DFT results

Zn and Zr co-doped wurtzite GaN (25% and 25% of cation sites, respectively) (stress-free, one quasi-random Ga24Zn12Zr12N48 cell) was studied in r²SCAN+rVV10, where its effective CN of N equals 3.9 and its average first-shell bond length of N equals 2.002 angstrom.
Within r²SCAN+rVV10, titanium-doped wurtzite Al0.67Sc0.33N (18.8% of the cation sites) with 6.25% compensating cation vacancies (stress-free, one quasi-random Al20Sc16Ti9N48 cell) is found to have an effective CN of N of 3.9 and an average first-shell bond length of N of 1.989 angstrom.
wurtzite GaN with Ca on 8.33% of the cation sites and Hf on 8.33% of the cation sites ((0001) film at 0% biaxial strain, one quasi-random Ga40Ca4Hf4N48 cell) was studied in r²SCAN+rVV10, where its effective CN of N equals 3.8 and its average first-shell bond length of N equals 1.968 angstrom.
wurtzite-structure Al0.75Sc0.25N with 16.7% of its cation sites occupied by La ((0001) film at -3% biaxial strain, one quasi-random Al28Sc12La8N48 cell) was studied in r²SCAN+rVV10, where its effective CN of N equals 3.3 and its average first-shell bond length of N equals 1.951 angstrom.
Ca and Ti co-doped wurtzite GaN (8.33% and 8.33% of cation sites, respectively) ((0001) film at +2% biaxial strain, one quasi-random Ga40Ca4Ti4N48 cell) was studied in r²SCAN+rVV10, where its effective CN of N equals 3.8 and its average first-shell bond length of N equals 1.971 angstrom.
Zn and Si co-doped wurtzite AlN (8.33% and 8.33% of cation sites, respectively) (stress-free, one quasi-random Al40Zn4Si4N48 cell) was studied in r²SCAN+rVV10, where its effective CN of N equals 3.9 and its average first-shell bond length of N equals 1.878 angstrom.
Mg and Hf co-doped wurtzite AlN (16.7% and 16.7% of cation sites, respectively) ((0001) film at +3% biaxial strain, one quasi-random Al32Mg8Hf8N48 cell) was studied in r²SCAN+rVV10, where its effective CN of N equals 3.8 and its average first-shell bond length of N equals 1.963 angstrom.
Be and Hf co-doped wurtzite AlN (25% and 25% of cation sites, respectively) (stress-free, one quasi-random Al24Be12Hf12N48 cell) was studied in r²SCAN+rVV10, where its effective CN of N equals 3.6 and its average first-shell bond length of N equals 1.891 angstrom.
Within r²SCAN+rVV10, rock salt AlN with Zn on 16.7% of the cation sites and V on 8.33% of the cation sites (stress-free, one quasi-random Al36Zn8V4N48 cell) is found to have an effective CN of N of 5.6 and an average first-shell bond length of N of 2.031 angstrom.
zinc-blende-type Al0.75Sc0.25N alloyed with Si, with cation-site fractions of 18.8% Si and 6.25% compensating vacancies (stress-free, one quasi-random Al24Sc12Si9N48 cell) was studied in r²SCAN+rVV10, where its effective CN of N equals 3.3 and its average first-shell bond length of N equals 1.874 angstrom.
Within r²SCAN+rVV10, layered hexagonal (held flat) Al0.75Sc0.25N with Y on 16.7% of the cation sites (clamped to the wurtzite phase's (0001) plane at +3% biaxial strain, one quasi-random Al28Sc12Y8N48 cell) is found to have an effective CN of N of 4.0 and an average first-shell bond length of N of 2.011 angstrom.
Li and V co-doped wurtzite AlN (16.7% and 16.7% of cation sites, respectively) (stress-free, one quasi-random Al32Li8V8N48 cell) was studied in r²SCAN+rVV10, where its effective CN of N equals 3.7 and its average first-shell bond length of N equals 1.882 angstrom.
Ca and Ti co-doped wurtzite GaN (25% and 25% of cation sites, respectively) (stress-free, one quasi-random Ga24Ca12Ti12N48 cell) was studied in r²SCAN+rVV10, where its effective CN of N equals 3.3 and its average first-shell bond length of N equals 1.965 angstrom.
Within r²SCAN+rVV10, Zn-Mo co-doped h-BN-like AlN (12.5% Zn, 4.17% Mo of cation sites), constrained to be planar (stress-free, one quasi-random Al40Zn6Mo2N48 cell) is found to have an effective CN of N of 4.4 and an average first-shell bond length of N of 1.949 angstrom.
Y-substituted Al0.75Sc0.25N in the layered hexagonal phase, kept flat, with Y at 8.33% cation-site occupancy (clamped to the wurtzite phase's (0001) plane at -2% biaxial strain, one quasi-random Al32Sc12Y4N48 cell) was studied in r²SCAN+rVV10, where its effective CN of N equals 3.1 and its average first-shell bond length of N equals 1.854 angstrom.
vanadium- and nitrogen-doped tetragonal HfO2 (space group P42/nmc) with V on 12.5% of the cation sites and N on 6.25% of the anion sites (stress-free, one quasi-random Hf28V4O60N4 cell) was studied in r²SCAN+rVV10 (remark: the tetragonal cell is distorted, and is tetragonal only on average), where its effective CN of N equals 1.1 and its average first-shell bond length of N equals 1.696 angstrom.
B1-phase Ga0.75Sc0.25N with B occupying 4.17% of cation sites (stress-free, one quasi-random Ga34Sc12B2N48 cell) was studied in r²SCAN+rVV10, where its effective CN of N equals 5.0 and its average first-shell bond length of N equals 2.042 angstrom.
Within r²SCAN+rVV10, cubic zinc-blende GaN with 25% of the cations substituted by Sr and 25% by Sn (stress-free, one quasi-random Ga24Sr12Sn12N48 cell) is found to have an effective CN of N of 3.1 and an average first-shell bond length of N of 2.015 angstrom.
cubic zinc-blende AlN with 25% of the cations substituted by Ca and 25% by Ti (stress-free, one quasi-random Al24Ca12Ti12N48 cell) was studied in r²SCAN+rVV10, where its effective CN of N equals 3.3 and its average first-shell bond length of N equals 1.938 angstrom.
wurtzite GaN with Zn on 16.7% of the cation sites and Hf on 16.7% of the cation sites ((0001) film at -2% biaxial strain, one quasi-random Ga32Zn8Hf8N48 cell) was studied in r²SCAN+rVV10, where its effective CN of N equals 3.9 and its average first-shell bond length of N equals 1.963 angstrom.
Within r²SCAN+rVV10, cubic zinc-blende GaN with 16.7% of the cations substituted by Ca and 16.7% by Ti (stress-free, one quasi-random Ga32Ca8Ti8N48 cell) is found to have an effective CN of N of 3.6 and an average first-shell bond length of N of 1.966 angstrom.
Within r²SCAN+rVV10, rock salt GaN with Ca on 8.33% of the cation sites and Ge on 8.33% of the cation sites (stress-free, one quasi-random Ga40Ca4Ge4N48 cell) is found to have an effective CN of N of 5.6 and an average first-shell bond length of N of 2.112 angstrom.
Ca and Si co-doped wurtzite AlN (8.33% and 8.33% of cation sites, respectively) (stress-free, one quasi-random Al40Ca4Si4N48 cell) was studied in r²SCAN+rVV10, where its effective CN of N equals 3.7 and its average first-shell bond length of N equals 1.883 angstrom.
Zn and Hf co-doped wurtzite AlN (8.33% and 8.33% of cation sites, respectively) (stress-free, one quasi-random Al40Zn4Hf4N48 cell) was studied in r²SCAN+rVV10, where its effective CN of N equals 3.9 and its average first-shell bond length of N equals 1.911 angstrom.